Compound & Space group & Theory & Result \\
\hline
Zr$_6$MnTe$_2$ & P$\bar{6}$2m, #189 & DFT-r2SCAN & electrons per atom (filled shells, Zr 4d) 3.2; band centre from the Fermi level (filled shells, Zr 4d) -1.79 eV; electrons per atom (filled shells, Mn 3d) 5.7; band centre from the Fermi level (filled shells, Mn 3d) -2.42 eV; electrons per atom (filled shells, Te 5s) 1.6; band centre from the Fermi level (filled shells, Te 5s) -13.15 eV \\
CuAmF$_6$ & Fm$\bar{3}$m, #225 & r2SCAN shifted to the HSE06 gap & refractive index at long wavelengths 1.92; electronic permittivity 3.68; refractive index at 589 nm 2.43; onset of direct absorption at 1 per μm 2.43 eV; calculated onset above band gap 0.01 eV; onset of direct absorption at 10 per μm 2.47 eV \\
Sr$_7$SnN$_6$ & Pbcn, #60 & r2SCAN shifted to the HSE06 gap & refractive index at long wavelengths 2.39; electronic permittivity 5.73; refractive index at 589 nm 2.64; birefringence at long wavelengths 0.012; birefringence at 589 nm 0.009; onset of direct absorption at 1 per μm 2.25 eV \\
CuIr$_2$O$_6$ & P321, #150 & r2SCAN+U & energy of formation -0.83 eV/atom \\